Ag2 Cu2 Zn1 [R-3m] (keeping the Pt₂Cu₂Zn lattice) was studied in optB88-vdW, where its density of states within about 0.2 eV of the Fermi energy equals 0.260 states/eV per atom.
Within SevenNet-l3i5 (machine-learned potential), Pd4In3Sn2Sb [P3m1] is found to have a GH of 13.53 GPa, a modulus of elasticity (Hill average) of 38.43 GPa, a C11 of 91.96 GPa, a C12 of 73.33 GPa, a C13 of 71.75 GPa and a C33 of 109.1 GPa.
LaOH [F-43m] was studied in PBEsol+U+SOC, where its electron band mass equals 0.88 m_0.
Within PBEsol+SOC, Ir2 La1 Zn2 [I4/mmm] is found to have a density of states within about 0.2 eV of the Fermi energy of 0.556 states/eV per atom.
Cu1 O5 Zn4 [Immm] was studied in DFT-r2SCAN, where its calculated bandgap energy equals 0.00 eV.
Al3 Co1 [P6₃/mmc] ([0001] axis strained uniaxially by +2.25%) was studied in DFT-PBEsol, where its cell volume per atom equals 14.0 Å3/atom.
Within DFT-r2SCAN, ordered Mg₀.₅Cd₀.₂₅Zn₀.₂₅S [Cm] (pressure: 3 GPa) is found to have a longest center-to-vertex distance in the Mg coordination polyhedron of 2.417 Å and a volumetric strain of -4.150 %.
Re3 Ta1 Ti1 [Fmm2] (ε_biax = -3.6% in the (001) plane) was studied in DFT-PBEsol, where its calculated bandgap energy equals 0.00 eV.
Cs3 H3 Mo1 O3 [R3] ([1-100] axis strained uniaxially by +2%) was studied in DFT-HSE06 (remark: doubtful: the cells may differ in a second way, such as a distortion that only some of them made, so their differences needn't come from the stated change), where its calculated bandgap energy equals 4.09 eV.
Within DFT-PBEsol, LaCoO3 [P4/mbm] is found to have a density of states within about 0.2 eV of the Fermi energy of 0.793 states/eV per atom, a spin polarization ratio near the Fermi energy of -69.65 % and a highest spin moment of any atom of 1.160 μB.
Within DFT-HSE06, Au1 Ga1 S1 Te1 [Cc] is found to have a calculated Eg^dir of 2.478 eV, a directionally averaged hole effective mass (harmonic mean) of 0.575 m_0, a GH of 13.34 GPa, a modulus of elasticity (Hill average) of 33.20 GPa, an isotropic Poisson ratio (VRH) of 0.244 and a vL (polycrystal) of 2.448 km s⁻¹.
ordered Ga₀.₈₇₅Al₀.₁₂₅As₀.₂₅Sb₀.₇₅ [Pm] (ε_biax = +0.8% in the (001) plane) was studied in DFT-PBEsol, where its cell volume per atom equals 27.3 Å3/atom.
Within MS-B86bl, Co5 Pt4 [I4/mmm] is found to have a density of states within about 0.2 eV of the Fermi energy of 0.821 states/eV per atom, a spin polarization ratio near the Fermi energy of -62.01 % and a highest spin moment of any atom of 2.074 μB.
Co2 Ga2 Se5 [P-3m1] (pressure: 3 GPa) was studied in DFT (LDA), where its calculated bandgap energy equals 0.00 eV.
Within DFT-PBEsol, Ge7 Hf1 N8 O4 [Imm2] is found to have a min. optical phonon freq. at Γ (imag. as negative) of -644.2 cm⁻¹.
ordered P₂Te₀.₂₅Se₂.₇₅ [P1] was studied in HSE06+D3(BJ), where its calculated bandgap energy equals 2.34 eV.
Cd4STe3 [P3m1] was studied in SevenNet-0 (machine-learned potential), where its bulk modulus B equals 34 GPa.
Mg3OSe2 [Immm] was studied in DFT (LDA), where its absorption edge at α = 10 μm⁻¹ equals 3.518 eV, its reflectivity at 589 nm equals 21.72 %, its n at 589 nm equals 2.744, its optical constant k at λ = 589 nm equals 0.059, its n at 193 nm equals 2.381 and its optical constant k at λ = 193 nm equals 2.227.
Ag1 O7 S2 Ta1 [Cmcm] (ε_biax = -0.8% in the (100) plane) was studied in rev-vdW-DF2 (remark: doubtful), where its electron band mass equals 2.10 m_0.
Cu2 Rh5 [Immm] ([001] axis strained uniaxially by +2.4%) was studied in DFT-HSE06, where its cell volume per atom equals 13.3 Å3/atom.
In3 O12 Sc3 W1 [R3] was studied in MN12-SX (remark: doubtful: the run may have ended in a false, metastable or unconverged electronic or spin state), where its calculated bandgap energy equals 4.22 eV.
Within r2SCAN-L, PbAs [C2/m] (-4.5% uniaxial strain along [001], other dimensions held) is found to have a density of states within about 0.4 eV of the Fermi energy of 0.188 states/eV per atom.
Within DFT-HSE06, ordered Li₄Sn₀.₅Si₀.₅O₄ [Amm2] is found to have a theoretical density of 3.140 g cm⁻³, a mean NN distance of 1.843 Å, a lattice parameter a of 6.112 Å, a b of 7.837 Å, a lattice constant c of 7.293 Å and a mean distance between the silicon site and the 4 closest atoms of 1.652 Å.
Within DFT-HSE06, Sc3BP4 [R3m] is found to have a calculated Eg^dir of 1.743 eV.